With transition-state theory on ωB97M-V//r2SCAN+rVV10, we obtain for the reaction N-H* + Ru(tmm)(CO)3 → N-Ru(CO)3(tmm·H)* (Ru(tmm)(CO)3 = tricarbonyl(trimethylenemethane)ruthenium) at a full inhibitor layer of benzoic acid (bound by PhCOOH + NH2* → C7H5O2* + NH3; 4.3 per nm²) on amorphous Si$_3$N$_4$ surface with 4.3 NH$_2$ nm⁻² and 4.3 NH nm⁻² (cell footprint 1.16 nm², gas pressure set to 10 Pa) (remark: not checked against measurements; from a constrained structure, not a true saddle; its edge-sharing tetrahedra may be unusually reactive; one patch of a glass that a learned potential made; the slab has a lower form; with estimated vibrations) a Arrhenius activation energy of the reaction from the adsorbed state (250 °C) of 4.89 eV, a log10 of the rate constant of the reaction from the adsorbed state in s⁻¹ (250 °C) of -33.9 and a log10 of the reaction probability per collision (250 °C) of -47.1.
With transition-state theory on r2SCAN+rVV10, we obtain for the reaction Ta(NMe2)5 → Ta(NMe2)4* + NMe2* (Ta(NMe2)5 = pentakis(dimethylamido)tantalum) at a full inhibitor layer of acetic acid (bound by AcOH → C2H3O2* + ½ H2; 7.4 per nm²) on clean tungsten (110) surface (cell footprint 1.48 nm², gas pressure set to 10 Pa) (remark: not checked against measurements; a surface atom is drawn up, over an unknown barrier; from a constrained structure, not a true saddle; the inhibitors move aside, over an unknown barrier; with estimated vibrations) a Arrhenius activation energy of the reaction from the adsorbed state (250 °C) of 7.49 eV, a log10 of the prefactor of the reaction from the adsorbed state in s⁻¹ (250 °C) of 9.6, a log10 of the rate constant of the reaction from the adsorbed state in s⁻¹ (250 °C) of -62.6 and a log10 of the reaction probability per collision (250 °C) of -77.1.
Calculations on the reaction [C2H2N3]* + MoCl5 → Cl* + [C2H2N3]MoCl4 at a full inhibitor layer of 1,2,4-triazole (bound by triazole + OH* → C2H2N3* + H2O; 3.4 per nm²) on amorphous SiO2 with 4.1 OH per nm² (1.45 nm² cell, gas at 10 Pa) with transition-state theory on optB88-vdW//r2SCAN+rVV10 (remark: not checked against measurements; one patch of a glass that a learned potential made; the slab has a lower form; with estimated vibrations) yield a Arrhenius activation energy of the reaction from the adsorbed state (400 °C) of 1.25 eV, a log10 of the rate constant of the reaction from the adsorbed state in s⁻¹ (400 °C) of 3.8, a log10 of the reverse rate constant in s⁻¹ (400 °C) of 10.4, a log10 of the rate constant of desorption of the gaseous product in s⁻¹ (400 °C) of 12.1 and a log10 of the reaction probability per collision (400 °C) of -3.6.
With transition-state theory on optB88-vdW//r2SCAN+rVV10, we obtain for the reaction Ru(tmm)(CO)3 → C7H5O3Ru* + H* (by C-H scission, on the surface's metal atoms; Ru(tmm)(CO)3 = tricarbonyl(trimethylenemethane)ruthenium) on 0.25 ML O(hcp)/Ru(0001) in the (2×2) phase (cell footprint 1.01 nm², gas pressure set to 10 Pa) (remark: r2SCAN+rVV10 missed its lab check on sticking probabilities) a Arrhenius activation energy of the reaction from the adsorbed state (250 °C) of 0.97 eV, a log10 of the rate constant of the reaction from the adsorbed state in s⁻¹ (250 °C) of 4.8, a log10 of the reverse rate constant in s⁻¹ (250 °C) of 9.3 and a log10 of the reaction probability per collision (250 °C) of 0.0.
Calculations on the reaction O-H* + MoOCl4 → O-MoOCl3* + HCl on amorphous Ta$_2$O$_5$ with 4.7 OH/nm² (cell footprint 1.27 nm², gas pressure set to 10 Pa) with transition-state theory on r2SCAN+rVV10 (remark: this method missed its lab check on sticking probabilities; a lower path may exist; a proton moves first, over the path's highest saddle; includes a surface proton's move; one patch of a glass that a learned potential made; other bonds change too; the slab has a lower form) yield a Arrhenius activation energy of the reaction from the adsorbed state (250 °C) of 0.20 eV, a log10 of the prefactor of the reaction from the adsorbed state in s⁻¹ (250 °C) of 12.6 and a log10 of the rate constant of the reaction from the adsorbed state in s⁻¹ (250 °C) of 10.6.
With transition-state theory on r2SCAN+rVV10, we obtain for the reaction AlMe3 → C3H8Al* + H* (by C-H scission; AlMe3 = trimethylaluminium) on bare Cu(111) (0.88 nm² cell, gas at 10 Pa) (remark: this method missed its lab check on sticking probabilities) a Arrhenius activation energy of the reaction from the adsorbed state (250 °C) of 0.86 eV, a log10 of the prefactor of the reaction from the adsorbed state in s⁻¹ (250 °C) of 12.5, a log10 of the rate constant of the reaction from the adsorbed state in s⁻¹ (250 °C) of 4.2, a log10 of the reverse rate constant in s⁻¹ (250 °C) of 5.7 and a log10 of the reaction probability per collision (250 °C) of -3.0.
Calculations on the reaction O-H* + MoO2Cl2 → O-MoO2Cl* + HCl at a full inhibitor layer of trimethoxy(propyl)silane (bound by Si(nPr)(OMe)3 + H* → SiC5H13O2* + CH4O; 2.5 per nm²) on amorphous HfO$_2$ with 6.7 OH/nm² (cell footprint 1.19 nm², gas pressure set to 10 Pa) with transition-state theory on rev-vdW-DF2//r2SCAN+rVV10 (remark: not checked against measurements; from a constrained structure, not a true saddle; one patch of a glass that a learned potential made; with estimated vibrations) yield a Arrhenius activation energy of the reaction from the adsorbed state (400 °C) of 1.33 eV, a log10 of the rate constant of the reaction from the adsorbed state in s⁻¹ (400 °C) of 1.8 and a log10 of the reaction probability per collision (400 °C) of -13.2.
With transition-state theory on optB88-vdW//r2SCAN+rVV10, we obtain for the reaction Mo(NtBu)2(NMe2)2 → Mo(NtBu)2(NMe2)* + NMe2* (Mo(NtBu)2(NMe2)2 = bis(tert-butylimido)bis(dimethylamido)molybdenum) at a full inhibitor layer of butanal (bound by butanal → C4H7O* + ½ H2; 5.6 per nm²) on clean TiN(100) surface (cell footprint 1.78 nm², gas pressure set to 10 Pa) (remark: not checked against measurements; from a constrained structure, not a true saddle; its electronic state is in doubt; the inhibitors move aside, over an unknown barrier; with estimated vibrations) a Arrhenius activation energy of the reaction from the adsorbed state (250 °C) of 4.57 eV and a log10 of the rate constant of the reaction from the adsorbed state in s⁻¹ (250 °C) of -35.4.
With transition-state theory on HSE06-D3(BJ)//r2SCAN+rVV10, we obtain for the reaction [C4H7O2]* + Mo(CO)6 → [C4H7O2]Mo(CO)5* + CO at a full inhibitor layer of butanoic acid (bound by nPrCOOH + OH* → C4H7O2* + H2O; 4.5 per nm²), less one molecule per cell, on amorphous Al$_2$O$_3$ with 7.2 OH/nm² (cell footprint 1.11 nm², gas pressure set to 10 Pa) (remark: not checked against measurements; an unconfirmed saddle; one patch of a glass that a learned potential made; the reference layer relaxed to a lower form; the slab has a lower form; with estimated vibrations) a Arrhenius activation energy of the reaction from the adsorbed state (250 °C) of 1.73 eV, a log10 of the rate constant of the reaction from the adsorbed state in s⁻¹ (250 °C) of -5.2, a log10 of the reverse rate constant in s⁻¹ (250 °C) of 8.9 and a log10 of the reaction probability per collision (250 °C) of -14.2.
With transition-state theory on optB88-vdW//r2SCAN+rVV10, we obtain for the reaction O-H* + Si(nPr)(OMe)3 → O-Si(nPr)(OMe)2* + MeOH (Si(nPr)(OMe)3 = trimethoxy(propyl)silane) on Cu2O(100) with 5.6 bridging OH per nm² (a model of copper's native oxide) (1.43 nm² cell, gas at 10 Pa) (remark: r2SCAN+rVV10 missed its lab check on sticking probabilities) a Arrhenius activation energy of the reaction from the adsorbed state (250 °C) of 1.04 eV, a log10 of the rate constant of the reaction from the adsorbed state in s⁻¹ (250 °C) of 0.6, a log10 of the reverse rate constant in s⁻¹ (250 °C) of -1.1 and a log10 of the reaction probability per collision (250 °C) of -8.4.
Calculations on the reaction [C4H9O3P]H* + Ru(EtCp)2 → [C4H9O3P]Ru(EtCp)* + EtCpH (Ru(EtCp)2 = bis(ethylcyclopentadienyl)ruthenium) at a full inhibitor layer of butylphosphonic acid (bound by BuPO3H2 + OH* → PC4H10O3* + H2O; 3.4 per nm²) on amorphous TiO2 with 4.1 OH per nm² (1.46 nm² cell, gas at 10 Pa) with transition-state theory on HSE06-D3(BJ)//r2SCAN+rVV10 (remark: not checked against measurements; one patch of a glass that a learned potential made; with estimated vibrations) yield a Arrhenius activation energy of the reaction from the adsorbed state (250 °C) of 2.91 eV, a log10 of the rate constant of the reaction from the adsorbed state in s⁻¹ (250 °C) of -15.3, a log10 of the reverse rate constant in s⁻¹ (250 °C) of -0.7, a Arrhenius activation energy of desorption of the gaseous product (250 °C) of 1.16 eV, a log10 of the rate constant of desorption of the gaseous product in s⁻¹ (250 °C) of 4.9 and a log10 of the reaction probability per collision (250 °C) of -25.9.
Calculations on the reaction MoOF4 → MoF4* + O* at a full inhibitor layer of butanethiol (bound by BuSH → C4H9S* + ½ H2; 5.9 per nm²), less one molecule per cell, on clean molybdenum (110) surface (cell footprint 1.54 nm², gas pressure set to 10 Pa) with transition-state theory on optB88-vdW//r2SCAN+rVV10 (remark: not checked against measurements; from a constrained structure, not a true saddle; the adsorbed precursor is ionized, so this holds only at about one per cell; the inhibitors move aside, over an unknown barrier; the rate leaves out the wait in a deeper state, so may be far too fast; the top may be a constrained point on the way into the layer; with estimated vibrations) yield a Arrhenius activation energy of the reaction from the adsorbed state (400 °C) of 0.27 eV and a log10 of the rate constant of the reaction from the adsorbed state in s⁻¹ (400 °C) of 10.1.